{"compound": "Y2ScInN4", "space_group": "R-3m", "system": "+1% biaxial strain in the (10-10) plane", "method": "GGA-PBE", "lattice parameter a [Å]": 3.383, "length of lattice vector c [Å]": 32.87, "ρ [g cm⁻³]": 5.973, "mean distance to the closest neighbouring atom [Å]": 2.354, "minimum first-shell distance around N [Å]": 2.327, "longest N–X distance (X = first-shell neighbor) [Å]": 2.440}
{"compound": "Ge2ZrSiO6", "space_group": "#25", "system": "at 3 GPa", "method": "GGA-PBEsol", "lattice parameter a [Å]": 3.775, "unit-cell edge length b [Å]": 7.140, "length of lattice vector c [Å]": 4.375, "ρ [g cm⁻³]": 5.077, "mean distance to the closest neighbouring atom [Å]": 1.859, "mean bond length between the Si site and its 5 nearest neighbours [Å]": 1.775}